Simulation summary

formula & symmetry & case & theory & remark & result \\
\hline
(001)-oriented NiAu6Cu5 surface & Immm & 6.0 Å film & HSE03 & - & work function 4.79 eV \\
PdNi3 & P4/mmm & - & MEAM (force field) & - & elastic stiffness c44 107.3 GPa; VRH Poisson's ratio 0.316; aggregate compressional wave velocity VP 5.466 km/s; vt (polycrystal) 2.833 km/s; Debye characteristic temperature from elastic data 412.1 K \\
(001)-oriented BeP2 surface & P41212 & 17.0 Å film & HSEsol & - & calculated bandgap 2.00 eV \\
PtNiF2 & R-3m & - & PBEsol+SOC & - & D(E) averaged from about 0.2 eV below to about 0.2 eV above EF 0.618 states/eV per atom; maximum atom-resolved spin moment 1.602 μB; maximum absolute local orbital moment 0.128 μB \\
PbCdSe2 & R3m & Sb atom occupying a Se lattice site (SbSe) (3-fold site), 1 in 14 & vdW-DF-cx & doubtful: the moment doesn't fit the electron count, so bands are partly filled on this k-mesh & calculated maximum gap around the Fermi energy 0.570 eV; calculated HOMO-LUMO energy gap ΔEHL 0.000 eV \\
Nb4InTe4Se4 & F-43m & - & r²SCAN+D3(BJ)-ATM & - & D(E) averaged from about 0.4 eV below to about 0.4 eV above EF 0.623 states/eV per atom \\
Mg2CdZn2O5 & I-4m2 & Sb atom occupying a Cd lattice site (SbCd), 1 in 5 & GGA-PBEsol & - & energy of substitution 1.30 eV \\
Zr2Si & I4/mcm & Co atom occupying a Zr lattice site (CoZr), 1 in 16 & HSE & - & D(E) averaged from about 0.4 eV below to about 0.4 eV above EF 0.456 states/eV per atom; degree of spin polarisation around EF 9.10 %; total magnetic moment per cell 2.235 μB; maximum atom-resolved spin moment 2.300 μB \\
Cd2SnS2Se & P3m1 & (11-20) surface, 9.9 Å film & SOGGA & - & calculated smallest valence-to-conduction band gap at the same k-point 0.494 eV \\
InGa3Al3As7 & Cm & - & LAK & - & calculated maximum gap around the Fermi energy 1.092 eV; calculated HOMO-LUMO energy gap ΔEHL 1.092 eV \\
(11-20)-oriented TiNiAl2 surface & P3m1 & 8.4 Å film & EAM (force field) & - & surface energy per unit area 1.27 J m⁻² \\
(001)-oriented ScGe2 surface & Cmcm & 7.6 Å film & GGA-PBEsol & - & work function 4.17 eV \\
Li2MgNi3H9 & P-3m1 & - & HSEsol & - & D(E) averaged from about 0.4 eV below to about 0.4 eV above EF 0.106 states/eV per atom \\
Pt8Te & I4/mmm & - & r²SCAN & - & lattice parameter a 8.508 Å; c 3.974 Å \\
(001)-oriented CsAuTe surface & Pmma & 21.8 Å film & r²SCAN+D4+SOC & doubtful: it includes the strain energy of another functional's geometry & surface energy per unit area 0.14 J m⁻² \\
Hf3Zr2TiN6 & P-3m1 & O substituting for N (site 2 of 3), 1 in 24 & r²SCAN+D3(BJ) & - & D(E) averaged from about 0.4 eV below to about 0.4 eV above EF 0.317 states/eV per atom \\
Ti8CN4 & R-3m & neutral Ti vacancy (4-fold site), 26-atom cell, from the pure elements & r²SCAN+D3(BJ) & - & defect formation enthalpy ΔHf 4.48 eV \\
Cd5ZnTe6 & R3 & S atom occupying a Te lattice site (STe) (site 4 of 4), 1 in 12 & GGA-PBEsol & - & calculated maximum gap around the Fermi energy 0.687 eV; calculated HOMO-LUMO energy gap ΔEHL 0.687 eV \\
Ca2Pt4Zn3Ga & P-4m2 & neutral Zn vacancy (4-fold site), 30-atom cell, from the pure elements & N12 & doubtful: it includes the strain energy of another functional's geometry & defect formation enthalpy ΔHf 1.33 eV \\
CuAuAg7 & P312 & - & MACE-MPA-0 (machine-learned potential) & - & volume 17.4 Å^3/atom \\
(100)-oriented Ga4NPAs2 surface & I-42m & 13.3 Å film & HISS & - & calculated smallest valence-to-conduction band gap at the same k-point 0.855 eV \\
Zr4Co7Ge6 & Im-3m & - & DFT-LDA & - & D(E) averaged from about 0.4 eV below to about 0.4 eV above EF 0.572 states/eV per atom \\
NiSi & - & (001) surface slab, about 8 Å thick, with Pt for the outermost Ni & DFT-LDA & - & D(E) averaged from about 0.2 eV below to about 0.2 eV above EF 0.378 states/eV per atom \\
Y8SbAs3Te4 & R-3m & - & r²SCAN & - & lattice parameter a 8.501 Å; c 21.25 Å \\